Calculated properties

PBEsol gives randomly placed S atoms on Ir sites in cubic Ir (space group #225) (concentration of 5.8 per 100 host sites) (remark: not fully relaxed) a smallest nearest-neighbour separation between sulfur atoms of 2.92 Å, a minimum S–Ir nearest-neighbor distance of 2.26 Å and a smallest nearest-neighbour separation between iridium atoms of 2.63 Å.